| formula | space group | case | theory | remark | result |
|---|---|---|---|---|---|
| B-Nb2O5 | C2/c | interstitial W, with the pure elements as reservoirs | rev-vdW-DF2 with HSE06 band edges | a lower state may be missing; an unsure finite-size correction; the guest may have taken a host atom's site; not checked against measurements | defect formation energy E^f for a mid-gap Fermi level -4.73 eV; lowest-formation-energy charge state at midgap 6 e |
| wurtzite InN | P63mc | V on In's site, charge +2 | DFT (PBEsol) | from a small supercell, whose images affect the defect strongly | d(V–N) to the closest N atom 1.84 angstrom; vanadium–nitrogen separation for the 2nd through 4th closest neighboring nitrogen atoms 1.87 angstrom |
| c-BN | - | Si substitutional on B (Si_B), net spin 1 μB at charge 0 and 0 μB at charge -1 | HISS | one charge is never the lowest (negative U); such values missed their lab check | relaxation energy in charge state 0, from the equilibrium geometry of charge state -1 3.28 eV; SHR in charge state 0, from the geometry of charge state -1 34; effective phonon energy at charge 0, 0/-1 configuration coordinate 94 meV; effective phonon energy at charge -1, 0/-1 configuration coordinate 95 meV; emission FWHM at 0 K for hole capture in charge state -1 0.95 eV |
| 3C-GaP | - | Ga vacancy paired with a S substitutional on P (V_Ga–S_P), charge 0, spin 1, about C3v symmetry, nucleus: P with 3 Ga at 2.34 to 2.36 Å, with the most spin, mean of 3 alike | HSE06 hybrid DFT | the isotropic part lacks core polarization | ³¹P Fermi contact hyperfine constant 245 MHz; dipolar ³¹P hyperfine coupling T (A∥ = A_iso + 2T) 77.3 MHz |
| a parallel bilayer of MgCl2 on ZrS2 in AbC AbC stacking | - | sites lettered from the bottom, anions in capitals, strained to a common lattice | HSE06 on r2SCAN+rVV10 geometries | not checked against measurements | calculated E_gap 1.94 eV |
| bare buckled-dimer Ge(100)-p(2×2) surface | - | band of the symmetric N-C stretch of CH3 bonded to N (the higher in wavenumber of 2 such; 3 modes per cell) at the reacting site after the step Hf(NMe2)4 → Hf(NMe2)3* + NMe2*, 1.3 nm² cell | r2SCAN+rVV10 | the product may have lower forms | mean bond length ⟨r⟩ of the stretching bonds 1.450 angstrom; interatomic force constant along the bond axis, from the Cartesian Hessian 20.0 eV/Å²; assigned motion's contribution to the vibrational band 75 % |
| Ta | Im-3m | Re on Ta's site at the 1/2⟨111⟩ edge dislocation, Burgers vector 1/2⟨111⟩, line along ⟨112⟩, glide plane (110), one defect per 8.0 Å of line | DFT (PBEsol) | - | nearest-neighbor distance of Re in the bulk 2.78 angstrom; net charge on the rhenium atom from Löwdin population analysis, in the bulk 0.18 e |
| Ni(CH2CHCH2)Cp adsorbed on Si-terminated NiSi2(111) precovered with 15.6 Ni per nm² | - | 1.15 nm² cell | optB88-vdW//rev-vdW-DF2 | the same calculation in rev-vdW-DF2 missed its lab check on clean surfaces; it binds differently on the clean surface | weakening of adsorption relative to the clean surface (positive if weaker) -0.46 eV |
| amorphous In-Ga-Zn-O (In:Ga:Zn = 5:1:3) | - | O atom (bonded to 2 In and 1 Ga; to 3 In and 1 Ga without the defect; 2.86 Å from the defect) at interstitial H (charge -1; as a hydroxyl; nearest metals Zn at 2.3 Å, In at 2.6 Å, Ga at 2.8 Å, In at 2.9 Å and Zn at 3.0 Å) | r2SCAN meta-GGA | not checked against measurements; a learned potential made the glass; it may ionize in a larger cell; metals trap two of the electrons, and in HSE06 such forms are almost never as stable as charge +1; without the cell's charged background, about 0.2 eV higher per unit of positive charge; with the core hole its sign may differ | initial-state O 1s binding energy relative to the average for oxygen in the defect-free film -0.32 eV; O 1s BE shift (initial state only, same atom, defective minus pristine) -0.01 eV |
| clean Si(001)-(2×1) surface | - | reaction GeH3SiH3(g) → GeH2SiH3* + H* (dissociative adsorption) at facing atoms of two dimer rows (bare Si and bare Si), 2.36 nm² cell | HSE06-D3(BJ)//r2SCAN+rVV10 | not checked against measurements; a state with two lone dangling bonds may have a lower, spin-polarized form | ΔE from reactants at infinite separation to product -2.57 eV |
| gaseous nPrSH | - | name: 1-propanethiol | binary-encounter-Bethe (BEB) theory on G0W0 levels//ωB97X-D3(BJ) | not checked against measurements | electron-impact TICS at 70 eV 13.2 Å²; electron-impact TICS at 100 eV 12.6 Å²; electron-impact TICS at 200 eV 9.70 Å²; electron-impact TICS at 500 eV 5.56 Å²; electron-impact TICS at 1000 eV 3.33 Å² |
| α-cristobalite SiO2(101) with 4.9 single silanols per nm² | - | reacted Ga(NEt2)3 (turned into C12H31GaN3 (with H from the slab, on O)), coverage 0.61 per nm² | r2SCAN on r2SCAN+rVV10 geometries | other products may be lower | adsorbate-induced vacuum level shift relative to the adsorbate-free surface -0.91 eV |
| pristine TiN(100) | - | one impact of a neutral 35 eV Ar atom, incident along the normal, aimed at a point 0.1 Å from the highest atom, which is N, on a line that passes 0.10 Å from N at the top and 0.10 Å from Ti 2.2 Å below the top, slab at 0 K, depths below the host's highest atom, negative above it | r2SCAN molecular dynamics | one trajectory, not a mean | slab kinetic energy at 1 fs 0.00 eV; slab kinetic energy at 6 fs 0.00 eV; slab kinetic energy at 11 fs 0.02 eV; slab kinetic energy at 16.3 fs 0.81 eV; slab kinetic energy at 22.6 fs 6.11 eV; slab kinetic energy at 25.4 fs 7.29 eV |
| BP (F-43m) with O on 3.12% of the P sites (1.3×10²¹ cm⁻³) | - | periodic array of neutral dopants, at the undoped r2SCAN lattice, site symmetry 3m, no spin-orbit coupling | TASK on r2SCAN geometries | not checked against measurements | doping-induced shift of the lowest sublevel of the split conduction band edge (majority spin) -1.028 eV; spectral weight of the lowest level arising from conduction-band-edge splitting in the majority-spin channel 7 %; doping-induced shift of the second-lowest majority-spin CBM sublevel 0.045 eV; spectral weight of the second-lowest component of the split conduction band edge, spin majority 59 %; majority-spin doping-induced shift of the third-lowest split conduction band edge level 0.276 eV; spectral weight of the third-lowest component of the split conduction band edge, spin majority 29 % |
| Bi3SbTe6 | R-3m | Sn on Te's site, an ordered alloy, on the 6c site with 3 Bi neighbours at a mean 3.07 Å, in the growth that favours it most, with chemical potentials relative to the elements of -0.35 eV for Sn and -0.22 eV for Te | r2SCAN+rVV10 with HSE06 band edges | not checked against measurements | E_f(q = +4, EF = E_VBM) 0.89 eV; E_f(q = +3, EF = E_VBM) 1.19 eV; E_f(q = +2, EF = E_VBM) 1.33 eV; E_f(q = +1, EF = E_VBM) 1.76 eV; E_f(q = 0, EF = E_VBM) 1.67 eV; E_f(q = -1, EF = E_VBM) 2.11 eV |
| gaseous OsBr | - | name: osmium monobromide | G0W0@ωB97X-D3(BJ)//ωB97X-D3(BJ) | not checked against measurements | binding energy of the occupied level numbered 1 from the HOMO, degenerate sets counted once 7.7 eV; binding energy of the occupied level numbered 2 from the HOMO, degenerate sets counted once 7.7 eV; binding energy of the occupied level numbered 3 from the HOMO, degenerate sets counted once 9.1 eV; binding energy of the occupied level numbered 4 from the HOMO, degenerate sets counted once 9.1 eV; binding energy of the occupied level numbered 5 from the HOMO, degenerate sets counted once 9.3 eV; binding energy of the occupied level numbered 6 from the HOMO, degenerate sets counted once 9.8 eV |